DFT results

Task: estimate the GLLB-SC result for rock-salt MgS in Fm-3m.
Answer: calculated smallest direct gap 6.358 eV

Task: estimate the PBEsol0 result for tetragonal perovskite PbTiO3 (+1.5% [110] uniaxial strain, lateral dimensions fixed).
Answer: calculated smallest direct gap 4.581 eV

Task: estimate the GW (G0W0 from PBE) result for CsGeI2Br in Pmmm, #47.
Answer: calculated smallest direct gap 2.448 eV

Task: estimate the HSE06 hybrid DFT result for Sc2O3 in R-3c, #167.
Answer: calculated smallest direct gap 6.215 eV
Experiment gives Sc2O3 (Ia-3) a band gap of 6.0 eV (approximate).